Simulation summary

r²SCAN predicts that Sn6FeSc2 (#65) has a 3d orbital population per Sc atom (occupied states) of 1.9, a Sc 3d-band center vs. E_F (occupied states) of -1.66 eV, a 3d orbital population per Fe atom (occupied states) of 6.8, a Fe 3d-band center vs. E_F (occupied states) of -2.68 eV, a 5s orbital population per Sn atom (occupied states) of 1.5 and a Sn 5s-band center vs. E_F (occupied states) of -7.43 eV.
r²SCAN gives GaMg4Ba5 (#123) a resistivity × MFP, worst axis of 42.4 ×10⁻¹⁶ Ω m².
r2SCAN+rVV10 gives SnCd2As4 (#62) an elastic constant C44 of 22.1 GPa, an elastic constant C55 of 23.6 GPa and an elastic constant C66 of 12.5 GPa.
r²SCAN gives Ga2Cu3Ba (#12) a plasma frequency ω_p of 3.94 eV, a root-mean-square Fermi velocity of 4.94 ×10⁵ m/s, a bulk resistivity × electron mean free path of 17.4 ×10⁻¹⁶ Ω m², a minimum plasma frequency of 2.39 eV, a maximum plasma energy ħω_p of 4.63 eV and a ρλ along the most favorable axis of 13.3 ×10⁻¹⁶ Ω m².
r²SCAN predicts that Rb6Si10O23 (#38) has a m*_h,a of 4.1 m0.
r²SCAN gives Pt3Ir2V3 (#71) an elastic constant C11 of 404 GPa, an elastic constant C12 of 200 GPa, an elastic constant C13 of 180 GPa, an elastic constant C22 of 386 GPa, an elastic constant C23 of 181 GPa and an elastic constant C33 of 340 GPa.
r²SCAN gives Ga4Ni5V (#123) a reflectivity (450 nm) of 45 %, a reflectivity (550 nm) of 45 %, a reflectivity (633 nm) of 52 % and a reflectivity (650 nm) of 52 %.
r²SCAN gives GaRh2CaGe (#107) a K_0 of 106 GPa.
r2SCAN+rVV10 shifted to the HSE06 gap gives aluminium monoselenide (#160) a RI (long-wavelength limit) of 2.50, an optical dielectric constant of 6.26, an index of refraction at 589 nm of 2.69, a static electronic birefringence of 0.127, a birefringence value (Δn) at λ = 589 nm of 0.157 and an absorption threshold for vertical transitions at α = 1 μm⁻¹ of 3.07 eV.
r²SCAN predicts that In3La2Sr (#123) has a K_0 of 42 GPa.
r²SCAN predicts that iron tetraboride (#71) has an imaginary dielectric function ε_2 (interband only) at 0.5 eV of 4.4, an imaginary dielectric function ε_2 (interband only) at 0.75 eV of 4.5, an imaginary dielectric function ε_2 (interband only) at 1 eV of 5.1, an imaginary dielectric function ε_2 (interband only) at 1.25 eV of 5.9, an imaginary dielectric function ε_2 (interband only) at 1.5 eV of 6.9 and an imaginary dielectric function ε_2 (interband only) at 2 eV of 9.9.
r²SCAN gives CdLi2O2 (#164) a valence-band separation E_v1 − E_v2 of 0.00 eV.
r²SCAN predicts that LaCa5 (#123) has a CIE L* of 86, a CIELAB a* of 0.00, a colour coordinate b* of 7 and a chroma in the CIE L*a*b* colour space of 8.
r²SCAN gives Ta7In (Cmmm) a plasma frequency ω_p of 4.22 eV, a root-mean-square Fermi velocity of 4.22 ×10⁵ m/s, a bulk resistivity × electron mean free path of 12.2 ×10⁻¹⁶ Ω m², a minimum plasma frequency of 3.44 eV, a maximum plasma energy ħω_p of 5.42 eV and a ρλ along the most favorable axis of 7.70 ×10⁻¹⁶ Ω m².
r²SCAN predicts that NbAg3O4 (#15) has a CBM effective mass of 1.80 m0.
r²SCAN gives Ca2NiCoN2 (P42/mnm) an imaginary dielectric function ε_2 (interband only) at 3 eV of 6.6 and an imaginary dielectric function ε_2 (interband only) at 5 eV of 3.7.
r²SCAN gives Sn5Ga2La4 (#10) an elastic constant C46 of 1.3 GPa.
r²SCAN gives LiPd6Si4 (P-6m2) an average volume per atom of 14.8 Å^3/atom.
r²SCAN gives IrHf6Te2 (#189) a K_0 of 136 GPa.
r²SCAN predicts that InAuMg (#189) has an unscreened intraband plasma energy of 6.55 eV, a minimum Drude plasma frequency over polarization directions of 6.40 eV, a lowest plasmon energy of 10.25 eV, a negative of the ratio of the real to the imaginary part of the permittivity at 633 nm of 1.2, a total solar absorptance of an opaque surface of 20 % and a luminous transmittance of a 10 nm thick film of 20 %.
r²SCAN predicts that AlCu2Sr (#194) has a zz component of the Sr electric-field-gradient tensor in its principal axis system of -8.24 ×10²¹ V/m², an EFG asymmetry (Sr) of 0.00, an unsigned quadrupole coupling constant (QCC) of Sr of 60.8 MHz, a highest Sr NQR frequency of 10.1 MHz, a zz component of the Cu electric-field-gradient tensor in its principal axis system of 6.11 ×10²¹ V/m² and an EFG asymmetry (Cu) of 0.00.
r2SCAN+SOC predicts that Ba2SiSe2S2 (#11) has a VB spin splitting of 0.00 meV, a valence-band spin-splitting coefficient α of 0.00 eV Å, a conduction band spin-splitting energy of 0.00 meV and a coefficient α of the linear-in-k spin splitting in the conduction band of 0.00 eV Å.
r²SCAN gives ordered Hf0.5Ti0.5W7 (#65) an absorption cross section per particle volume (C_abs/V) for a small sphere immersed in water, 400 to 700 nm of 12 μm²/μm³ and an absorption cross section per particle volume (C_abs/V) for a small sphere immersed in water, 700 to 1350 nm of 4.1 μm²/μm³.
r²SCAN predicts that Mn4LaGe6 (#8) has a volume scaling exponent of the magnetic moment of 1.27 and a bulk modulus under hydrostatic loading of 60.2 GPa.
r2SCAN+rVV10 predicts that TcCs2Br5Cl (#107) has an electron effective mass in the ab plane of 3.8 m0 and an effective mass of electrons along the crystallographic c axis of 2.0 m0.
r²SCAN predicts that Sn4Pd4Ba3 (#71) has a resistivity × MFP, worst axis of 41.0 ×10⁻¹⁶ Ω m².
r²SCAN predicts that K2Tl(CO3)2 (C2/m) has a luminous transmittance of a 10 nm thick film of 94 %, a spectral extent of optical hyperbolicity of 1.71 eV and an average interband ε₂ between 800 and 2500 nm of 0.22.
r²SCAN predicts that RbUO2(NO3)3 (R-3c) has a splitting between the lowest and second-lowest conduction bands of 0.00 eV, an effective mass of holes of 33 m0, a hole DOS effective mass of 22 m0, a hole effective density of states (Nv) at 300 K of 2.6e+21 cm^-3 and a valence-band separation E_v1 − E_v2 of 0.00 eV.
r2SCAN+U+rVV10 gives TlCrSnBr6 (P312) a separation of the two highest valence bands in the VBM spin channel of 0.04 eV.
r2SCAN+rVV10 gives C14H20N2NiO8S2 (P-1) a heat of formation of -0.46 eV per atom.
r²SCAN gives In2MgBaGe (#44) a CIE L* of 79, a CIELAB a* of -4, a colour coordinate b* of 0.00 and a chroma in the CIE L*a*b* colour space of 4.
r²SCAN gives lanthanum diphosphide (#9) a K_0 of 71 GPa.